Calculated properties

At the r2SCAN+rVV10 level, an atomically thin sheet of InGaSeTe (two layers, parallel, Se over a hollow) (remark: doubtful) shows an E_vac − E_CBM of 3.62 eV.
At the r2SCAN+rVV10 level, a sheet of In2SeS (two layers, parallel, Se over S) (remark: doubtful) shows an E_vac − E_CBM of 4.68 eV.
At the r2SCAN+rVV10 level, an atomically thin sheet of cadmium(II) chloride (two layers, parallel, Cl over Cd) shows an E_vac − E_CBM of 3.98 eV.
According to DFT-LDA, an atomically thin sheet of VPO3 (two layers, parallel, O over a deeper O) (remark: doubtful: the cells may be in different spin or electronic states, so their differences needn't come from the stated change) has an E_vac − E_CBM of 4.84 eV.
According to PBE+D3(BJ), an atomically thin sheet of CdInAlS4 (remark: doubtful) has an E_vac − E_CBM of 4.13 eV.
According to PBE+D3(BJ), a sheet of WS2 (two layers, parallel, S over W) (remark: doubtful) has an E_vac − E_CBM of 3.88 eV.
At the LDA+SOC level, an atomically thin sheet of WSSe (two layers, parallel, Se over S) (remark: doubtful) shows an E_vac − E_CBM of 5.01 eV.
At the DFT-LDA level, an atomically thin sheet of molybdenum disulphide (two layers, parallel, S over a hollow) (remark: doubtful) shows an E_vac − E_CBM of 4.21 eV.